Computed values

monoclinic HfO2 (P21/c), Mg on Hf's site, net spin 1 μB at charge -1 and 0 μB at charge -2 / HISS (remark: one charge is never the lowest (negative U); the carrier changes its orbital on the way; the host also self-traps holes; such barriers missed their lab check, and real ones can be far lower) / Marcus capture barrier (hole capture at charge -2): 0.00 eV
Si (elemental silicon), palladium–hydrogen defect pair (Pd_Si–H_i), net spin 0 μB at charge +1 and 1 μB at charge 0 / DFT-HSE06 (remark: the carrier changes its orbital on the way; such barriers missed their lab check, and real ones can be far lower) / Marcus capture barrier (electron capture at charge +1): 0.69 eV